PBEsol predicts that intermetallic ThAu2 (P6/mmm) (P = 4.5 GPa) has a density of states within about 0.2 eV of the Fermi level of 0.592 states/eV per atom and a mean Fermi velocity of 5.063 10⁵ m/s.
Experimentally, unstrained Fe (Im-3m) has an ordered moment of 2.18 μB (for Fe, spin moment, 3d plus 4s, neutron diffraction). revTPSS gives bcc iron (+2% (001) biaxial strain) a density of states within about 0.2 eV of the Fermi level of 0.933 states/eV per atom, a mean Fermi velocity of 4.002 10⁵ m/s, a spin polarisation near the Fermi level of 44.28 %, a largest spin moment on one atom of 2.186 μB, an energy relative to the unstrained cell of 8.364 meV/atom and a mean in-plane stress, positive in tension of 6.180 GPa.
PW91 gives intermetallic Ag5CuBi2 (Pmm2) a density of states within about 0.2 eV of the Fermi level of 0.378 states/eV per atom.
revPBE gives WNbC2 (R-3m) (on the lattice of CrNbC2) a density of states within about 0.2 eV of the Fermi level of 0.401 states/eV per atom and a mean Fermi velocity of 7.198 10⁵ m/s.